Computed values

## Nb3Ga2 in #127
the RPA on a reaction (on r2SCAN's orbitals) results
RPA energy released on H2 uptake: 0.11 eV per molecule

## Y4Cd3In in #166
the RPA on a reaction (on r2SCAN's orbitals) results
RPA energy released on H2 uptake: 1.86 eV per molecule

## A15 Nb3Ir
RPA, on the same equation results
RPA energy released on H2 uptake: 0.34 eV per molecule

## Zr2NiAs in P21/m
the RPA on a reaction (on r2SCAN's orbitals) results
RPA energy released on H2 uptake: 0.98 eV per molecule